Computed values

Within MACE-MPA-0 (machine-learned potential), ScZr3 (Pmm2) is found to have a minimum optical phonon frequency ω_min at the Γ point (imaginary modes negative) of 75.56 cm^-1. Within SevenNet-l3i5 (machine-learned potential), CuAl2-type Ta₂Ni (+2% biaxial strain in the (100) plane) is found to have a minimum optical phonon frequency ω_min at the Γ point (imaginary modes negative) of 79.76 cm^-1. LaMnCo₂ (R-3m) was studied in SevenNet-0 (machine-learned potential), where its minimum optical phonon frequency ω_min at the Γ point (imaginary modes negative) equals 49.35 cm^-1. Within DFT-PBEsol, Zr₃Pb (P6₃/mmc) is found to have a minimum optical phonon frequency ω_min at the Γ point (imaginary modes negative) of 42.07 cm^-1. ordered Mg₀.₇₅Cd₀.₁₂₅Zn₀.₁₂₅S (P4/mmm) was studied in MACE-MPA-0 (machine-learned potential), where its minimum optical phonon frequency ω_min at the Γ point (imaginary modes negative) equals -53.69 cm^-1. Within r2SCAN+rVV10, ordered W₀.₂₅Mo₀.₇₅Te₂ (Imm2) is found to have a minimum optical phonon frequency ω_min at the Γ point (imaginary modes negative) of 23.31 cm^-1. AgCu7 (P4/mmm) was studied in EAM (force field), where its minimum optical phonon frequency ω_min at the Γ point (imaginary modes negative) equals 54.63 cm^-1. Na2CsNbO4 (I-42m) (-3% biaxial strain in the (001) plane) was studied in r2SCAN+D3(BJ), where its minimum optical phonon frequency ω_min at the Γ point (imaginary modes negative) equals 89.16 cm^-1, its average high-frequency dielectric constant equals 2.898, its zero-frequency electronic refractive index (directional average) equals 1.702 and its optical anisotropy Δn (ne − no) equals 0.010. SrMgO₂ (P4/nmm) was studied in SevenNet-l3i5 (machine-learned potential), where its minimum optical phonon frequency ω_min at the Γ point (imaginary modes negative) equals 68.15 cm^-1. CaMnF₆ (R-3m) (on the lattice of SrMnF6) was studied in PET-OMat-S (machine-learned potential), where its minimum optical phonon frequency ω_min at the Γ point (imaginary modes negative) equals -108.8 cm^-1. Within SevenNet-0 (machine-learned potential), BaIrGe (P4/nmm) is found to have a minimum optical phonon frequency ω_min at the Γ point (imaginary modes negative) of -40.02 cm^-1. Al2GeS (I-42d) (-1.5% biaxial strain in the (110) plane) was studied in DFT (r2SCAN), where its minimum optical phonon frequency ω_min at the Γ point (imaginary modes negative) equals 101.0 cm^-1. MoSi₃C₄ (P3m1) was studied in MACE-MPA-0 (machine-learned potential), where its minimum optical phonon frequency ω_min at the Γ point (imaginary modes negative) equals 113.3 cm^-1. Within PET-OMat-S (machine-learned potential), VNb₂Mn₃ (P4/mmm) is found to have a minimum optical phonon frequency ω_min at the Γ point (imaginary modes negative) of 98.28 cm^-1. Within DFT (r2SCAN), CaLaPdCu (Amm2) is found to have a minimum optical phonon frequency ω_min at the Γ point (imaginary modes negative) of 89.49 cm^-1. Mg₂La₂Sb₂N (I4/mmm) was studied in hybrid DFT (HSE06), where its minimum optical phonon frequency ω_min at the Γ point (imaginary modes negative) equals 73.34 cm^-1.